- gas-phase dissociative ionization e⁻ + AsCl2(SMe) → AsCl2 + SMe⁺ + 2 e⁻: r²SCAN-D4//ωB97X-D3(BJ) (remark: not checked against measurements) reaction threshold energy from thermochemistry at 0 K 11.50 eV
- an isolated pair of neutral H and F atoms, lowest electronic state found, positive if the F end is positive: scalar-relativistic r²SCAN dipole moment function μ(R) at R = 0.6 Å -1.34 D, dipole moment function μ(R) at R = 0.7 Å -1.47 D, dipole moment function μ(R) at R = 0.8 Å -1.61 D
- B-Ta2O5 (C2/c), Ti on Ta's site: DD-RSH-CAM (remark: this charge state isn't settled) shortest Ti–O separation, defect charge +1 1.76 Å, off-center displacement of Ti (charge state +1) 0.21 Å, shortest Ti–O separation, defect charge -1 1.76 Å, off-center displacement of Ti (charge state -1) 0.03 Å, shortest Ti–O separation, defect charge -2 1.87 Å, off-center displacement of Ti (charge state -2) 0.05 Å
- chlorine at the coincidence-lattice interface of molybdenum (110) with the nitrogen-terminated (111) face of TiN, areal solute density 1/0.98 nm⁻², commensurate 14:13 surface cells, θ = 0.8°, ε(TiN) = 0.2%, -2.7%: GGA-PBEsol (remark: not checked against measurements; an idealized interface, with no sites tried inside the TiN) energy change on moving the solute from a substitutional site in bulk Mo to the most stable segregation site -1.03 eV
- a-SiO2 with a surface OH coverage of 4.1 per nm², (1-ethyl-1,4-cyclohexadiene)(ethylbenzene)ruthenium adsorbed, supercell area of 1.45 nm²: r²SCAN+rVV10 (remark: not checked against measurements; one patch of a glass that a learned potential made; the reference surface relaxed to a lower form; the slab has a lower form) non-dissociative adsorption energy (negative if bound) -1.27 eV
- gaseous Hf(SH), name: (sulfanyl)hafnium: ωB97M-V//ωB97X-D3(BJ) (remark: not checked against measurements; the neutral has a lower form) EA (vertical) 0.44 eV, adiabatic electron affinity including structural rearrangement of the anion 2.66 eV
- a-HfO2 with a surface OH coverage of 6.7 per nm², reaction O-H* + HfCp(NMe2)3 → O-Hf(C5H5)(NMe2)2* + HNMe2 (HfCp(NMe2)3 = (cyclopentadienyl)tris(dimethylamido)hafnium) at a full inhibitor layer of methanethiol (bound by MeSH + OH* → CH3S* + H2O; 3.3 per nm²), supercell area of 1.19 nm²: rev-vdW-DF2//r²SCAN+rVV10 (remark: not checked against measurements; a spectator ligand has slipped on or left its metal; one patch of a glass that a learned potential made) reaction energy before product desorption, relative to the separated reactants -0.18 eV
- GaAl7N8 (Cm), Be on Al's site, an ordered alloy, on the 4b site with 4 N neighbours at a mean 1.89 Å: DD-RSH-CAM (remark: a further charge may be stable; this method missed its lab check) max. stable charge state q 0.00 e, q_min (lowest stable charge state) -1 e
- pristine Cu2O(111), ordered monolayer of the thiol C11H24S (R-SH → RS* + H*, R = undecyl, H* on a surface anion), surface density 4.84 molecules per nm², 3 in each cell: optB88-vdW on rev-vdW-DF2 geometries (remark: not checked against measurements; a non-stoichiometric surface may be more stable; the molecules pull a cation off the surface, and may etch it) ΔE_rxn per molecule (vs uncoated surface + gas, negative if favourable) -2.94 eV
- peroxide defect (q = +2) formed by hole self-trapping in amorphous In-Zn oxide with In:Zn = 1:2, on atoms within a few Å of an O site at the top of the valence band, originally bonded to Zn at 1.99 Å, In at 2.12 Å, In at 2.41 Å, Zn at 2.49 Å, Fermi level at the conduction band minimum, against the perfect film: HSE06 (relaxed in HSE06) (remark: a learned potential made the glass; not checked against measurements, and a related check on crystals missed; one site in one model) formation energy of the defect in the +2 charge state 2.64 eV
- 1L-WS2 on 1L-MoS2 (R-type, AbA BcB), site order bottom to top, uppercase = anion, coherently strained layers: optB86b-vdW (remark: not checked against measurements) VB edge position relative to E_vac on the upper side -5.602 eV, E_CBM w.r.t. the vacuum above the top surface -4.393 eV
- wurtzite AlN (P63mc), Zn migration by the interstitial mechanism, path: the lowest for long-range travel within one plane, charge 0: GGA-PBEsol (remark: not checked against measurements) activation barrier for hopping 0.41 eV
- Mo adatom on a free-standing 1T-PtS2 monolayer with a nearest-neighbour S divacancy across the layer, one vacancy in the top and one in the bottom face, at its adsorption site: r²SCAN+rVV10 net Bader charge of Mo 1.24 e, Hirshfeld moment on Mo 2.31 μ_B, M_tot 2 μ_B, shortest molybdenum–sulfur distance 2.36 Å, shortest molybdenum–platinum distance 2.39 Å
- CoSi2 (Fm-3m), substrate-free layer, 1.23 nm thick, parallel to the (111) plane, 12 atomic layers, Si termination top and bottom, bulk-truncated d_12(Si–Co) = 0.77 Å, ordered Cl adatoms (8.2 nm⁻²) on the top face only: r²SCAN electronic density of states D(E_F) per atom of the conducting material 0.386 states/(eV atom)
- Cl-covered Si(001)-2×1, reaction Si2H6(g) + Cl* → SiH3* + SiH3Cl(g) (exchange with a surface group; the two bonds swap partners) at a surface Si atom, 2.36 nm² cell: transition-state theory on ωB97M-V//r²SCAN+rVV10 (remark: not checked against measurements) log₁₀ of the rate of crossing the barrier from the gas, per free site, in s⁻¹, at p = 1 Torr and T = 400 °C -14.8, log₁₀ of the rate of crossing the barrier from the gas, per free site, in s⁻¹, at p = 1 Torr and T = 600 °C -11.0, log₁₀ of the rate of crossing the barrier from the gas, per free site, in s⁻¹, at p = 1 Torr and T = 800 °C -8.6, log₁₀ of the rate of crossing the barrier from the gas, per free site, in s⁻¹, at p = 1 Torr and T = 1000 °C -6.9, log10 of the rate constant in s⁻¹ from the adsorbed state at 400 °C -6.8, log10 of the rate constant in s⁻¹ from the adsorbed state at 600 °C -2.8
- ZnEt2 adsorbed on bare W(110), coverage 0.88 per nm², intact: rev-vdW-DF2 (remark: at best metastable, as a reacted form is lower in r2SCAN+rVV10) shortest bond length between an Zn atom of the adsorbate and an W atom of the surface 2.60 Å
- rearranged form of bare C54-TiSi2(001), after adsorbing 3.8 Cl per nm², cell area 1.57 nm²: r²SCAN+rVV10 (remark: a rebuilt layer, which a real surface needn't reach) initial mean Bader charge of surface Ti later bonded to 1 added Cl 1.25 e, avg. Bader partial charge, surface Ti carrying 1 added Cl, after modification 1.43 e, average length of intact back bonds to Si and Ti before modification, for surface Ti that bonds to 1 added Cl 2.636 Å, average bond length d_avg of unbroken back bonds to Si and Ti (modified surface, surface Ti bonded to 1 added Cl) 2.759 Å
- amorphous In-Zn oxide (In:Zn = 1:5), H atom (neighbours In at 1.74 Å (which has 4 O), In at 2.35 Å (4 O); nearest O at 2.85 and 2.97 Å) at an O vacancy holding two H (charge 0; as two H on metals; the missing O was bonded to 3 In; nearest metals In at 2.0 Å, In at 2.3 Å, In at 2.8 Å, Zn at 3.5 Å and Zn at 3.6 Å): LAK on r²SCAN geometries (remark: such values missed their lab check, which had only other elements; a learned potential made the glass) ²H C_Q 0.067 MHz, electric field gradient asymmetry parameter 0.11
- N(CH3)2 adsorbed on Si-terminated tetragonal MoSi2(112) precovered with 1.6 N(CH3)2 per nm², 1.24 nm² cell: optB88-vdW//rev-vdW-DF2 (remark: the same calculation in rev-vdW-DF2 missed its lab check on clean surfaces) E_form (ref. CH4(g), NH3(g), H2(g)) 0.64 eV, coverage-induced change in adsorption energy from the clean surface (positive if weaker) 0.10 eV
- elementary step CH2NH2* → CH2* + NH2* on TiN(100) with mixed N/Ti termination: optB88-vdW//rev-vdW-DF2 (remark: the same calculation in rev-vdW-DF2 missed its lab check) E_a from the adsorbed reactant 1.43 eV
- H abstraction from adsorbed 1,3-CHD by the Mo(111) surface to form cyclo[CH2CHCHCHCHCH]* and H*, chd: 1,3-cyclohexadiene: optB88-vdW//rev-vdW-DF2 (remark: not checked against measurements) reaction energy E_rxn, non-interacting separate adsorbates -0.21 eV
- Rh substituting for W in amorphous W4N, mean of the per-site values: RPBE on r²SCAN geometries (remark: not checked against measurements; a learned potential made the glass; some hops differ from the host atom's; sites were chosen for an easy hop of the host's atom) defect-pair binding energy with a neighbouring V_W (positive: attractive, negative: repulsive) 0.10 eV, vacancy-hop activation energy relative to W self-diffusion (migration barrier difference minus binding energy) -0.23 eV
- dissociation of RuH2(CO)2 into RuH(CO)2 and H in the gas phase: r²SCAN-D4//ωB97X-D3(BJ) (remark: not checked against measurements) bond dissociation energy D_0 2.94 eV
- clean anatase TiO2(101), Cl atom (bonded to Ti of the surface) of reacted SiMe3Cl (split into C3H9Si (on O) and Cl (on Ti)), surface coverage 0.86 nm⁻²: r²SCAN on r²SCAN+rVV10 geometries (remark: other products may be lower) Bader charge on Cl in the ground state -0.56 e, Bader charge of Cl with the core hole (hole charge included) 0.09 e, gain in QTAIM electron population of the adsorbate due to the core hole (exaggerates the charge transfer) 0.33
- CaSi2 (R-3m), off-center O on the Si site, 6c silicon site, first neighbor another silicon atom 2.43 Å away: r²SCAN + defect scattering theory (remark: not checked against measurements; may not be converged with the cell's size) isotropic average of the dilute-limit defect resistivity per at.% 47.3 μΩ cm per at.%, residual resistivity increase per at.% of defects along [100], dilute limit 48.3 μΩ cm per at.%, dilute-limit defect resistivity per at.% for current along c 45.2 μΩ cm per at.%
- fcc Cu: RPBE + Boltzmann transport with electron-phonon scattering (remark: the same calculation in r2SCAN missed its lab check on Hall coefficients for a constant mean free path) ordinary low-field Hall coefficient R_H at 295 K (negative for electrons) -0.477 ×10⁻¹⁰ m³/C, μ_Hall (T = 295 K, e-ph scattering only) 26 cm² V⁻¹ s⁻¹
- wurtzite Al0.75Sc0.25N with Ca on 6.25% of the cation sites and compensating vacancies on 2.08% of the N sites, fully relaxed, single Al33Sc12Ca3N47 SQS: DFT-LDA static dielectric tensor component ε_11 = ε_22 at constant strain (3 ∥ c) 10.20, ε_33^S (static) 14.81
- bare amorphous InGaZnO4 substrate, N atom (bonded to 2 C and Hf, and to In of the surface) of intact adsorbed Hf(NMe2)4, surface coverage 0.86 nm⁻²: r²SCAN ΔSCF on r²SCAN+rVV10 geometries (remark: its lab check passed, but had no case like this; one small patch, and a learned potential made the glass; partly dissociated, with a bond stretched by over 18%) BE(N 1s) relative to E_vac of the surface prior to adsorption (single-line experimental calibration) 403.89 eV
- monoclinic P21/c HfO2 with 3.12% cation-site Mg doping and 1.56% of O sites vacant for charge compensation, fully relaxed, single Hf31MgO63 SQS: r²SCAN+rVV10 average clamped static dielectric constant 17.0, lowest eigenvalue of the clamped static dielectric tensor 14.1, ε_2^S (static, ε_1^S ≤ ε_2^S ≤ ε_3^S, principal values) 17.7, highest principal static k value at fixed strain 19.1
- AlMe2Cl adsorbed on bare Si0.5Ge0.5(100), with buckled dimers (p(2×2)), associative (non-dissociative) adsorption at 0.82 nm⁻²: r²SCAN+rVV10 (remark: this method missed its lab check; one random arrangement of the alloy; at best metastable, as a reacted form is lower in r2SCAN+rVV10) energy of adsorption from one-half of an isolated [(CH3)2AlCl]2 molecule -1.11 eV
- gas-phase dissociative electron attachment e⁻ + GaMe3(OH2) → GaMe2(OH2)⁻ (as loosely held pieces) + CH3: CCSD(T)//ωB97X-D3(BJ) (remark: not checked against measurements) reaction threshold energy from thermochemistry at 0 K 2.17 eV
- diamond-cubic Ge (Fd-3m), Al interstitial, ground-state configuration along the migration path: HSE (remark: the same calculation in r2SCAN missed its lab check) relaxation volume of the defect with charge +1, electron chemical potential at the VBM 21.7 Å3, Ω_rel for q = +1 with E_F at the conduction-band minimum 29.8 Å3